DFT results

- fcc Ag, (3 1 1) slab, 12.2 Å thick layer: HSE06 electronic DOS in a window of about ±0.2 eV centered on the Fermi energy 0.216 states/eV per atom
- TaAsTe (Immm), (100) surface, 3.6 Å film: vdW-DF-C09 electronic DOS in a window of about ±0.2 eV centered on the Fermi energy 0.800 states/eV per atom
- MgTiZn2 (Fm-3m): HSE12 electronic DOS in a window of about ±0.2 eV centered on the Fermi energy 0.356 states/eV per atom, avg. Fermi velocity vF 5.393 10⁵ m/s
- Pt, (111) film, about 9 Å thick, with Co for the outermost Pt: GGA-PBEsol electronic DOS in a window of about ±0.2 eV centered on the Fermi energy 1.377 states/eV per atom, spin polarization around the Fermi energy -71.81 %, max. atomic spin moment ms 2.044 μ_B
- Sc₆GeS₅ (#12), (0 1 0) slab, 5.5 Å thick layer: HSE12s electronic DOS in a window of about ±0.2 eV centered on the Fermi energy 0.327 states/eV per atom
- HfV₂WN₂ (#99): GGA-PBEsol electronic DOS in a window of about ±0.2 eV centered on the Fermi energy 0.543 states/eV per atom
- MgIn₈ (#139), (0 0 1) slab, 4.9 Å thick layer: GGA-PBEsol electronic DOS in a window of about ±0.2 eV centered on the Fermi energy 0.694 states/eV per atom
- Rh₈Sn (#139): optB86b-vdW electronic DOS in a window of about ±0.2 eV centered on the Fermi energy 1.605 states/eV per atom
- FeB-type ZrGe, (1 1 0) slab, 6.8 Å thick layer: optB86b-vdW electronic DOS in a window of about ±0.2 eV centered on the Fermi energy 0.691 states/eV per atom
- BaIrAs2, (001) film, about 11 Å thick (on the ordered crystal's own axes), with Co for the outermost Ir: r²SCAN electronic DOS in a window of about ±0.2 eV centered on the Fermi energy 0.594 states/eV per atom
- Mg₃YCu₃ (#176), (0001) slab, 10.9 Å thick layer: r²SCAN electronic DOS in a window of about ±0.2 eV centered on the Fermi energy 0.506 states/eV per atom
- Mg₂AuAg (#225), (1 1 0) slab, 13.9 Å thick layer: HSEsol electronic DOS in a window of about ±0.2 eV centered on the Fermi energy 0.285 states/eV per atom
- SrAu₆Si (#166), (101̄0) slab, 7.7 Å thick layer: GGA-PBEsol electronic DOS in a window of about ±0.2 eV centered on the Fermi energy 0.321 states/eV per atom
- Zr₂CoSi (#26): optB88-vdW electronic DOS in a window of about ±0.2 eV centered on the Fermi energy 1.028 states/eV per atom
- Ca3Cu2O4Br2 (I4/mmm), sheet, 2 layers: MGGAC electronic DOS in a window of about ±0.2 eV centered on the Fermi energy 0.142 states/eV per atom
- Sc₂IrAl (#123), (1 1 0) slab, 4.7 Å thick layer: HSE06 (remark: doubtful: the k-mesh, or the interpolation on it, may be too coarse) electronic DOS in a window of about ±0.2 eV centered on the Fermi energy 0.491 states/eV per atom
- MgAuZn₂ (#139), (1 0 0) slab, 6.0 Å thick layer: HSE06 (remark: doubtful) electronic DOS in a window of about ±0.2 eV centered on the Fermi energy 0.354 states/eV per atom
- Ca₂Mg₃Ag (#194), (101̄0) slab, 5.3 Å thick layer: GGA-PBEsol (remark: doubtful) electronic DOS in a window of about ±0.2 eV centered on the Fermi energy 0.690 states/eV per atom
- TaPt₅ (#12): r²SCAN electronic DOS in a window of about ±0.2 eV centered on the Fermi energy 0.606 states/eV per atom
- FePtCu (#44), (1 0 0) slab, 4.0 Å thick layer: HSE06 electronic DOS in a window of about ±0.2 eV centered on the Fermi energy 0.284 states/eV per atom, spin polarization around the Fermi energy -25.90 %
- Y2CuAs2, (11-20) film, about 8 Å thick (on the ordered crystal's own axes), with Li for the outermost Cu: GGA-PBEsol electronic DOS in a window of about ±0.2 eV centered on the Fermi energy 0.490 states/eV per atom
- HfZrSbAs (P-6m2), (11-20) surface, 9.7 Å film: rev-vdW-DF2 electronic DOS in a window of about ±0.2 eV centered on the Fermi energy 0.517 states/eV per atom
- Zr2NiGe2 (C2/m), (010) surface, 7.9 Å film: HSE06 electronic DOS in a window of about ±0.2 eV centered on the Fermi energy 0.530 states/eV per atom
- SrHfPt (#129), (1 0 0) slab, 4.7 Å thick layer: MS0 electronic DOS in a window of about ±0.2 eV centered on the Fermi energy 0.815 states/eV per atom
- Zr₃Ir₂RhGa₃ (#189), (101̄0) slab, 12.4 Å thick layer: r²SCAN electronic DOS in a window of about ±0.2 eV centered on the Fermi energy 0.531 states/eV per atom
- CoCuSn₄ (#123), (1 0 1) slab, 7.2 Å thick layer: r²SCAN electronic DOS in a window of about ±0.2 eV centered on the Fermi energy 0.507 states/eV per atom
- MgAu₂AgAl₂ (#164), (101̄0) slab, 15.5 Å thick layer: BLYP electronic DOS in a window of about ±0.2 eV centered on the Fermi energy 0.344 states/eV per atom
- Pu (#70): TM electronic DOS in a window of about ±0.2 eV centered on the Fermi energy 2.071 states/eV per atom, avg. Fermi velocity vF 2.479 10⁵ m/s
- ScRh4 (I4/m): LDA electronic DOS in a window of about ±0.2 eV centered on the Fermi energy 1.052 states/eV per atom
- Ti₂V₂C₃N (#166): r²SCAN electronic DOS in a window of about ±0.2 eV centered on the Fermi energy 0.440 states/eV per atom
- Hf₃TiBi₂P₂ (#156), (112̄0) slab, 7.5 Å thick layer: GAM electronic DOS in a window of about ±0.2 eV centered on the Fermi energy 0.677 states/eV per atom
- MnFe₃Co₂ (#65): HSEsol electronic DOS in a window of about ±0.2 eV centered on the Fermi energy 0.219 states/eV per atom, spin polarization around the Fermi energy -11.88 %, max. atomic spin moment ms 3.656 μ_B